compound & space group & method & remark & net moment [μB/atom] \\
\hline
Cs2KLiBr4 & I-42m & r2SCAN+rVV10 & - & 0.00 \\
B2FeO4 & I-42d, tetragonal & r2SCAN+U & the magnetic order is undecided & 0.19 \\
AlCuS3Sr & Cmcm, orthorhombic & r2SCAN+rVV10 & - & 0.00 \\
AgI4Na2 & P1, triclinic & r²SCAN & - & 0.00 \\
BCHfRe2 & Cmcm, orthorhombic & PBE & - & 0.00 \\
BFe2SiTi & Cmcm, orthorhombic & r²SCAN & - & 0.84 \\
K2P4Pt & C2/m, monoclinic & r²SCAN & - & 0.00 \\
PtBr2 & C2/m & r2SCAN+rVV10 & - & 0.00 \\
SrSm2Al2O7 & I4/mmm & r²SCAN & 4f moments left out & 0.00 \\
Al5F19Fr2Rb2 & P4mm, tetragonal & r²SCAN & - & 0.00 \\
BaSrHg2O4 & C2/m & HSEsol & - & 0.00 \\
BeKP & P-6m2, hexagonal & LAK & - & 0.00 \\
F6PbZn & R-3, rhombohedral & r2SCAN+rVV10 & - & 0.00 \\
BiCo2LaO6 & P4mm, tetragonal & r²SCAN & - & 0.00 \\
BaMg2Sb2 & P-3m1 & HSE06 & - & 0.00 \\
ReCoB & Pnma & r²SCAN & - & 0.00 \\
InOBr & Pmmn & vdW-DF3-opt2 & - & 0.00 \\
AsNiSc2 & Pnma, orthorhombic & r²SCAN & - & 0.00 \\
Hf3Ta2 & R-3m, rhombohedral & r²SCAN & - & 0.00 \\
Sr2GeS4 & P21 & r2SCAN+rVV10 & - & 0.00 \\
Fe7N2Rh & Fm-3m, cubic & r²SCAN & - & 2.01 \\
Mn2O5S & I41/amd, tetragonal & r2SCAN+U & - & 0.00 \\
Bi2Cs2Pd & Cmcm, orthorhombic & r²SCAN & - & 0.00 \\
Hg3TeI4 & R3m & PBE & - & 0.00 \\
BTi & I41/amd, tetragonal & r²SCAN & - & 0.00 \\
LiBiS2 & R-3m & HSE06+D3 & - & 0.00 \\
AgInSr2 & Fm-3m, cubic & r²SCAN & - & 0.00 \\
Li2Be5H12 & I-4 & PBE & - & 0.00 \\
N4UY3 & Pm-3m, cubic & r²SCAN & - & 0.00 \\
LaMn2Ni4 & P63/mmc, hexagonal & r²SCAN & - & 1.34 \\
Cs4F12Ga2KLi & R-3m, rhombohedral & r²SCAN & - & 0.00 \\
NbO6OsRb2 & P63mc, hexagonal & r²SCAN & - & 0.00 \\